First-principles data

With rev-vdW-DF2, we obtain for direct dissociation of CN* to adsorbed C and adsorbed N over Rh(100) (remark: not checked against measurements) a ΔrE for separately adsorbed species of -0.56 eV. Calculations on the reaction Cu(iPr-amd)* → Cu(CH3CH(CH3)NC(CH3)NC(CH3)CH3)* + H* on Al/Cu-terminated θ-CuAl2(101) (iPr-amd: N,N'-diisopropylacetamidinate) with rev-vdW-DF2 (remark: this method puts whole depositions too far uphill) yield a ΔrE for separately adsorbed species of 0.50 eV. Calculations on cyclo[C(CH3)(O)CHCHCHCH](ads) → CH3C(O)CHCHCHCH(ads) on Pt(111) with optB88-vdW//rev-vdW-DF2 (remark: not checked against measurements) yield a ΔrE for separately adsorbed species of -0.34 eV. With rev-vdW-DF2//r2SCAN+rVV10, we obtain for the etch step ClF3(g) → ClF (near the surface, with no covalent bond to it) + F (held as an anion, near the surface but with no covalent bond to it) + F (on the site's own Si), with the surface's Si-Si parted (the first reaction of ClF3 near the Si-Si dimer bond of (*Si)2(*SiCl)SiCl) on (2×1) Si(100) with one chlorine atom chemisorbed on each atom of the surface dimers (lateral cell size: 1.18 nm²) (remark: not checked against measurements; the path was followed in a higher electronic state) a product energy relative to the separated reactants of -0.61 eV. With r2SCAN+rVV10, we obtain for the etch step COF2(g) → COF (on 1 In and 1 O) + F (on 2 In), with the surface's In-O parted (COF2 breaking its C-F bond) on clean (111) face of In2O3 in the bixbyite structure (lateral cell size: 1.78 nm²) (remark: not checked against measurements) a product energy relative to the separated reactants of -2.42 eV. With RPBE//rev-vdW-DF2, we obtain for the reaction AlH2F* → AlHF* + H* on Al-terminated NiAl(100) (remark: this method puts whole depositions too far uphill) a ΔrE for separately adsorbed species of -0.17 eV. With r2SCAN+rVV10//rev-vdW-DF2, we obtain for cyclo[CH2CH2CH2CH2CH](ads) → cyclo[CH2CH2CH2CHCH](ads) + H(ads) over Al-terminated Ni2Al3 (10-11) (remark: not checked against measurements) a ΔrE for separately adsorbed species of -0.23 eV. Calculations on the dissociation of SiCl2* into SiCl* and Cl* on the Si-terminated Mo3Si(110) surface precovered with 14.8 Si atoms/nm² (periodic surface cell of 1.35 square nanometres) with optB88-vdW//rev-vdW-DF2 (remark: not checked against measurements; an adsorbed state may be short-lived; the surface itself rearranges; the layer rearranges into a higher form than its reference, and a lower one may exist; the layer has a lower arrangement that the search missed) yield a ΔrE for separately adsorbed species of -0.20 eV. With rev-vdW-DF2, we obtain for cleavage of hydrogen from surface-bound SiH2I2, with SiHI2 and H both staying adsorbed, on Mo5Si3(110) terminated by silicon (remark: not checked against measurements) a ΔrE for separately adsorbed species of -0.40 eV. Calculations on AlBrI3* dissociation to AlBrI2* + I* on the (110) face of Al-terminated D0₂₃ (ZrAl3-type) ZrAl3 with rev-vdW-DF2 (remark: this method puts whole depositions too far uphill) yield a ΔrE for separately adsorbed species of -1.36 eV. Calculations on the reaction TaCpN* → Ta(Cp)* + N* on N-terminated ε-TaN(10-11) with RPBE//rev-vdW-DF2 (remark: this method puts whole depositions too far uphill) yield a ΔrE for separately adsorbed species of 0.54 eV. Calculations on the reaction O-AlMe(OiPr)* + H2O → O-Al(OH)(OiPr)* + CH4 (co-reactant's ligand exchange; following O-H* + AlMe2(OiPr) → O-AlMe(OiPr)* + CH4; the grafted Al is bonded to two O of the surface) on monoclinic ZrO2(-111) bearing 4.5 bridging OH per nm² (hydroxylated) (computational cell spanning 1.33 nm^2) with r2SCAN+rVV10 (remark: not checked against measurements) yield a ΔE from infinitely separated reactants to infinitely separated products of -1.63 eV, a ΔE_rxn (separated reactants → separated products, best site found) of -1.70 eV, an E(adsorbed products before desorption) − E(separated reactants) of -1.80 eV and an energy of desorption of the volatile reaction product of 0.17 eV. With RPBE//r2SCAN+rVV10, we obtain for the etch step (*Si)GeCl3 → *SiCl + GeCl2(g) (GeCl2 leaving; once the site has reacted with 2 Cl2) on (100)-oriented Si0.5Ge0.5 with a 2×1 surface whose dimer atoms each carry one Cl (at the Ge that starts bonded to Cl at 2.18, Cl at 2.18, Cl at 2.20, Cl at 2.77 and Si at 2.53 Å, whose 2.18 Å bond breaks, whose 2.53 Å bond breaks, 1.22 nm² cell) (remark: not checked against measurements; includes the strain of a crowded layer; may include the relief of strain in an etched pit; one random arrangement of the alloy; other bonds change too) a ΔE to the adsorbed products, before desorption of -1.59 eV. Calculations on HCOOH* → COOH* + H* on Mo(110) precovered with 4.5 N(CH3)2/nm² (periodic surface cell of 1.12 square nanometres) with RPBE//rev-vdW-DF2 (remark: not checked against measurements; the layer rearranges into a higher form than its reference, and a lower one may exist) yield a ΔrE for separately adsorbed species of -0.59 eV. With RPBE//rev-vdW-DF2, we obtain for the reaction Ni(dmap)2* + H* → Ni(dmap)* + Hdmap* on Ni/Si-terminated NiSi(111) (Hdmap: 1-dimethylamino-2-propanol, dmap: 1-dimethylamino-2-propoxide) (remark: this method puts whole depositions too far uphill) a ΔrE for separately adsorbed species of 0.18 eV. With HSE06-D3(BJ)//r2SCAN+rVV10 with a ωB97M-V cluster correction, we obtain for the reaction O-H* + O-Ti(OEt)3* → (O)2Ti(OEt)2* + EtOH (later ligand exchange; following O-H* + Ti(OEt)4 → O-Ti(OEt)3* + EtOH; the grafted Ti is bonded to one O of the surface) on amorphous SiO2 with a surface OH density of 4.1 nm⁻² (computational cell spanning 1.45 nm^2) (remark: not checked against measurements; may be largely strain; one patch of a glass that a learned potential made) a ΔE_rxn (to separated products) of 1.11 eV, a reaction energy with the products still adsorbed of 0.11 eV and an energy of desorption of the volatile reaction product of 1.00 eV. Calculations on the dissociation step *CH2CH → *CH2 + *CH on the (110) facet of CoSi2 terminated by both Co and Si with RPBE//rev-vdW-DF2 (remark: not checked against measurements) yield a ΔrE for separately adsorbed species of -0.04 eV. With RPBE//rev-vdW-DF2, we obtain for CH3C(O)2CHC(CH)O* + O* → CH3C(O)2CHC(C)O* + OH* on Ir(100) (remark: not checked against measurements) a ΔrE for separately adsorbed species of -0.24 eV. Calculations on BH3* → BH2* + H* on Ru(0001) precovered with 1.3 hfac nm⁻² (1.59 nm² cell, hfac: hexafluoroacetylacetonate) with RPBE//rev-vdW-DF2 (remark: not checked against measurements) yield a ΔrE for separately adsorbed species of 0.16 eV. Calculations on the reaction B-C + CH3OH → B-OCH3 + H-C of one molecule with one B-C bond in a-SiBCN containing 8 at.% H (Si28B24N54C8H10 cell) (attack on B bonded to 2 N and 1 C, at one 1.65 Å bond chosen for a low-energy TS, the leaving C linked to 3 B and 1 Si with angles of 103°, 113° and 117° to that bond) with r2SCAN on r2SCAN+rVV10 geometries (remark: the same calculation in r2SCAN+rVV10 missed its lab check on reaction energies; the glass is a bond-switching model; this glass's gap and easiest reactions may be those of defects) yield a product-state energy with the free molecule plus empty glass as the zero of energy (negative = more stable) of -0.78 eV. Calculations on the reaction P=O + H2 → P(H)-OH of one molecule with one P=O bond in P-doped silica glass (PSG, atomic P/Si = 1/8, Si32P4O74 supercell) (lowest identified by screening such bonds) with r2SCAN on r2SCAN+rVV10 geometries (remark: the same calculation in r2SCAN+rVV10 missed its lab check on reaction energies; the glass is a bond-switching model) yield a product-state energy with the free molecule plus empty glass as the zero of energy (negative = more stable) of 0.64 eV. Calculations on the reaction Si-O + HCl → Si-Cl + H-O of one molecule with one Si-O bond in a-SiOCN containing 11 at.% H (Si40O40N18C10H14 cell) (mean of representative bonds, n = 3) with r2SCAN+rVV10 (remark: this method missed its lab check on reaction energies; the glass is a bond-switching model; many such bonds gave no path; at some sites the attacked bond doesn't fully break) yield a product-state energy with the free molecule plus empty glass as the zero of energy (negative = more stable) of 1.66 eV. With r2SCAN+rVV10, we obtain for the ligand transfer F* + SiI4 → I* + SiFI3, which hands I to a top Hf atom (originally bonded to 6 F) on (100)-oriented HfF4 surface (in-plane supercell area: 1.52 nm2) (remark: not checked against measurements; the product has a lower form) a ΔEr from isolated reactants to desorbed products of 0.20 eV and an energy to desorb the gaseous product of 0.89 eV. With r2SCAN+rVV10//rev-vdW-DF2, we obtain for CHCHCCHCH* → CHCHCCHC* + H* on Si-terminated HfSi(210) (b < c < a) (remark: not checked against measurements) a ΔrE for separately adsorbed species of 0.18 eV. With RPBE//r2SCAN+rVV10, we obtain for the reaction Cl* + H* → HCl(g) (recombinative desorption) at two top atoms that face each other across a trough (In-Cl and P-H) on otherwise clean InP(110) (1.47 nm² cell) (remark: not checked against measurements) an energy of reaction to the separated products of 0.84 eV, a ΔE_rxn (adsorbed products, before desorption) of 0.87 eV and a desorption energy of the volatile product of -0.03 eV. Calculations on Si3H8* + Cl* → SiH3SiH2SiH2* + HCl* on Co/Si-terminated CoSi(100) with 8.5 Cl·nm⁻² preadsorbed (periodic surface cell of 1.17 square nanometres) with optB88-vdW//rev-vdW-DF2 (remark: not checked against measurements; the surface itself rearranges; it may split as it lands; the layer rearranges into a higher form than its reference, and a lower one may exist) yield a ΔrE for separately adsorbed species of 0.42 eV. With rev-vdW-DF2, we obtain for Al–acac cleavage in Al(CH3CH(CH2)CH3)2(acac)* yielding Al(CH3CH(CH2)CH3)2* + acac* on the Al/Ru-terminated RuAl(110) slab (acac: acetylacetonate) (remark: this method puts whole depositions too far uphill) a ΔrE for separately adsorbed species of 0.26 eV. With HSE06-D3(BJ)//r2SCAN+rVV10, we obtain for the reaction SiCl3* + H* → SiCl2* + HCl(g) (elimination from an adsorbed fragment; the group's Cl leaves with the other site's H) at two bonded surface atoms (Ge-SiCl3 and Ge-H) on otherwise H-saturated Ge(110) (1.36 nm² simulation cell) (remark: not checked against measurements; a state with two lone dangling bonds may have a lower, spin-polarized form; other bonds change too) an energy of reaction to the separated products of 2.38 eV, a ΔE_rxn (adsorbed products, before desorption) of 2.07 eV and a desorption energy of the volatile product of 0.30 eV. With optB88-vdW//rev-vdW-DF2, we obtain for the reaction Hf(N(CH3)2)3(NH2)(Cp)* → Hf(N(CH3)2)3Cp(NH)* + H* on Hf/N-terminated HfN(100) (remark: this method puts whole depositions too far uphill) a ΔrE for separately adsorbed species of -0.93 eV. Calculations on the reaction Sn-O + CH3OH → Sn-OCH3 + H-O of one molecule with one Sn-O bond in SnO2 (amorphous) (single typical site: bond length 2.11 Å, Sn under attack with 6 O neighbors, departing O with 3 Sn neighbors and angles to the bond of 104° and 104°) with rev-vdW-DF2 on r2SCAN+rVV10 geometries (remark: the same calculation in r2SCAN+rVV10 missed its lab check on reaction energies; a learned potential made the glass; other bonds change too; the search is unsure in glasses with a metal; the molecule falls apart with no barrier; includes a lasting rearrangement of the glass) yield a product-state energy with the free molecule plus empty glass as the zero of energy (negative = more stable) of 3.85 eV. With HSE06-D3(BJ)//r2SCAN+rVV10, we obtain for the etch step (*N)2(*NH)Si(SH) + HCl(g) → (*N)2(*NH)SiCl + H2S(g) (HCl replacing SH) on NH2/NH-terminated β-Si3N4(0001) (6.0 NH2/nm², 6.0 NH/nm²) (lateral cell size: 1.50 nm²) (remark: not checked against measurements) a relative energy of the separated products (separated reactants = 0) of -0.29 eV, a ΔE_rxn from isolated reactants to adsorbed products (before desorption) of -0.61 eV and an E_des of the gaseous product of 0.32 eV. Calculations on the reaction Al(C2H5)* → Al* + C2H5* on Al/Cu-terminated η2-CuAl(001) (axes b < c < a) with rev-vdW-DF2 (remark: this method puts whole depositions too far uphill) yield a ΔrE for separately adsorbed species of -0.22 eV.